Computed values

Formula & Space group & System & Theory & ⁷³Ge quadrupolar coupling constant [MHz] & Spin density integrated over the atom's Voronoi cell [electrons] \\
\hline
alpha-quartz GeO2 & P3121 & Hf on Ge's site next to a vacancy of Ge, charge -1, spin 1/2, about C1 symmetry, nucleus: Ge with 4 O at 1.70 to 1.78 Å, 4.01 Å from the atom with the most spin & PBEsol on HSE06 geometries & 38.8 & 0.002 \\